formula	space group	case	functional	calculated minimum vertical band gap [eV]	experimental value
bridgmanite (magnesium metasilicate)	Pnma	-	HSE06@PBE	8.288	MgSiO3 (enstatite, Pbca): band gap 8.8 eV (300 K, normal-incidence specular reflectance)
CuAu-ordered Ga2PAs	P-4m2	+0.5% uniaxial strain along [001]	GW (G0W0 from PBE)	1.638	GaP0.5As0.5 (alloy, F-43m): smallest direct gap 2.04 eV (polycrystal, 1e+17 carriers per cm³, 300 K, electroreflectance)
ordered NaCl0.8Br0.2	R-3m	-	HSE	5.580	-
ordered Ge0.25Si0.75	C2/m	under uniaxial strain of +1.5% in the [100] direction	HSE06@PBE	1.378	-